Calculated properties

Crystal; Symmetry; System; Method; Remark; Result
reaction MoI4* + SiH3* → MoI3* + SiH3I* on Si-terminated hexagonal MoSi2(10-11); -; -; RPBE//rev-vdW-DF2; "the surface itself rearranges; close to its periodic image, so may depend on the cell's size; only an estimate, as no saddle converged; further bonds break past the saddle"; E_a relative to separately adsorbed reactants 1.40 eV
dissociation of adsorbed OH into adsorbed H and O on the Al-terminated γ-TiAl(110) surface; -; -; RPBE//rev-vdW-DF2; -; activation energy from the adsorbed reactant 0.67 eV
low-density amorphous structure of InGaZnO4 at 5.24 grams per cubic centimetre; -; "In atom (with a share of the trapped electrons; neighbours O at 2.17, 2.23, 2.25 and 2.35 Å; nearest metal Ga at 2.70 Å; 1.94 Å from the defect) at an O vacancy (charge 0; the missing O was bonded to 1 In, 1 Ga and 1 Zn; nearest metals Ga at 1.5 Å, In at 1.9 Å, Zn at 3.0 Å, Zn at 3.4 Å and Zn at 3.7 Å)"; r2SCAN; "such values missed their lab check, which had only other elements; a learned potential made the glass"; "¹¹⁵In quadrupolar coupling constant C_Q 282 MHz; asymmetry parameter η of the electric field gradient tensor 0.23"
Si; Fd-3m; (111) cleavage with Sb replacing Si atoms at the fracture plane, Γ_Sb = 1.95 nm⁻² (1 per 4 primitive 2D cells), cell charge q = 0, cleaved between atomic planes spaced by 2.36 Å; r2SCAN; "not checked against measurements; may depend on the slab's thickness; less certain, as the guest may lift the face's reconstruction"; "segregation energy per Sb atom from the bulk to the relaxed fracture surface (negative for an embrittler) -1.97 eV; relative shift of the relaxed separation work from the pure-crystal value -20.3 %; relaxed work of separation W_sep (both surfaces combined) 2.41 J/m2"
N_O in amorphous In-Ga oxide (In:Ga = 1:1); -; at an O site originally bonded to Ga at 1.82 Å, In at 2.03 Å, Ga at 2.11 Å; HSE06; "a learned potential made the glass; not checked against measurements, and a related check on crystals missed; one site in one model; includes a lasting rearrangement of the glass"; ε(+1/−1) − E_v 2.03 eV
vacuum-separated HfO2 (100) slab containing 6 cation planes and constructed from the antipolar orthorhombic structure (space group Pbca); -; indices based on a 10.0 × 5.2 × 5.0 Å unit cell, 1×2 in-plane supercell, no adsorbates; one-shot HSE06 on r²SCAN+rVV10 orbitals and geometries; "this method missed its lab check; the k-mesh can miss a band edge"; IP (bulk VBM, average of both sides) 8.73 eV
aqueous cleavage of the Zn-O bond of Zn(OH)(H2O)2-OZn(OH)(H2O)2 (a cluster model of an oxide of In, Ga, Zn or Sn, such as IGZO or ITO) by H2O2 (keeping its O-O bond); -; 3 additional explicit water molecules, 1 M etchant, pathway in which the metal first binds the incoming group; ωB97M-V/SMD//B3LYP-D4; "this method missed its lab check; includes the metal's uptake of water; the metal may hold too few waters; forms with a further bridge, which can be much lower, were left out"; "electronic energy of the entrance-channel complex relative to the separated-reactant asymptote -85.2 kJ/mol; electronic energy of the first transition structure (Zn–O formation accompanied by 2 H transfers) measured from the reactants at infinite separation -46.6 kJ/mol; ΔE_el of the intermediate vs. separated reactants (scissile bond intact, new non-aqua ligand on the metal) -74.7 kJ/mol; TS2 electronic energy (Zn-O bond breaks, vs. free reactants) -48.5 kJ/mol; ΔE_el(separated reactants → product complex) -56.8 kJ/mol"
α-GaN; -; Nb_Ga, N↑ − N↓ equivalent to 0 μB at q = +2 and 1 μB at q = +1; DD-r²SCAN; such barriers missed their lab check, and real ones can be far lower; "Marcus barrier for electron capture in charge state +2 0.08 eV; classical hole capture barrier at charge +1 from the configuration coordinate diagram 1.31 eV; Marcus hole-capture barrier, q = +1 1.27 eV"
iridium interstitial in amorphous TiB2; -; geometry-optimized from the largest cavities, site average; r2SCAN; a learned potential made the glass; "q_Bader(Ir) at the energy minimum -0.74 e; volume enclosed by the zero-flux surfaces around Ir at its equilibrium site 17.6 Å³; μ(Ir) at the equilibrium site 0.0 μB; equilibrium distance between Ir and the closest atom 2.11 Å"
Au_4 cluster on the clean ZrN(100) surface; -; most stable structure located, not reacted with the substrate; r²SCAN+rVV10; this method missed its lab check; "E_b/n relative to isolated adatoms (positive = attractive) 0.10 eV; binding energy of one atom to the rest of the adsorbed cluster, relative to an isolated adatom (positive if bound) 0.21 eV; energy per atom relative to the bulk metal 0.21 eV; average binding energy per atom of the supported cluster, free-atom reference (positive = bound) 3.61 eV; reaction energy for dissociation into adsorbed fragments of 2 and 2 atoms 0.20 eV"
amorphous multicomponent oxide with In, Ga and Zn cations in a mole ratio of 3:1:1; -; "O atom (bonded to 1 In and 2 Ga; 3.67 Å from the defect) at interstitial H (charge -1; as a hydroxyl; nearest metals Ga at 2.4 Å, Zn at 2.7 Å, Ga at 2.8 Å, Zn at 2.8 Å and Zn at 3.0 Å)"; HSE06 on r²SCAN geometries; "such values missed their lab check; a learned potential made the glass; it may ionize in a larger cell; metals trap two of the electrons, and in HSE06 such forms are almost never as stable as charge +1; includes a lasting rearrangement of the glass"; ¹⁷O NMR quadrupolar coupling parameter C_Q 5.29 MHz
(0001) surface of β-Si3N4 with NH2 and NH coverages of 6.0 and 6.0 nm⁻²; -; "Cl atom (bonded to Ge; Cl-Ge 2.37 Å; one of 2 alike) of intact adsorbed GeCl4, adsorbed at an areal density of 0.67/nm²"; r²SCAN+rVV10; a bond of the surface opens; vertical offset Δz from the highest non-H atom of the pre-adsorption surface 1.7 Å
Al_4 cluster adsorbed on a freestanding MoS2 monolayer with a top-side S vacancy concentration of 1/16; -; most stable structure located, not reacted with the substrate; HSE06+D3(BJ)//r²SCAN+rVV10; the same calculation in r2SCAN+rVV10 missed its lab check; average binding energy per atom of the supported cluster, free-atom reference (positive = bound) 3.21 eV
CoCp(CO)2 adsorbed on bare Cu2O(111); -; molecular adsorption, coverage 0.81 nm⁻²; r²SCAN+rVV10; "the surface is metastable, as it has a lower form; a bond of the surface opens"; "net atoms-in-molecules (Bader) charge on the adsorbate 0.33 e; ΔE_vac on adsorption -0.82 eV"
4H-SiC(0001), with one OH on each top Si atom, after replacing 12.2 OH per nm² by F; -; 0.98 nm² cell; r²SCAN+rVV10; "a rebuilt layer, which a real surface needn't reach; on the hexagonally stacked one of this polytype's two terraces; the starting surface has a lower form; this method missed its lab check on level shifts"; E_vac(modified) − E_vac(unmodified), each relative to the potential deep in the slab 2.57 eV
ordered Sc0.125Al0.875N; Cm; Ru_i, alloy with ordered site occupancies; DD-RSH-CAM; "a lower state may be missing; this method missed its lab check on levels"; "zero-phonon line for hole capture in charge state +1 3.73 eV; reorganisation energy λ for hole capture by a centre of charge +1 1.60 eV; luminescence peak if a centre of charge +1 captures a hole radiatively 2.13 eV; emission linewidth at 300 K for hole capture by the +1 charge state 0.76 eV"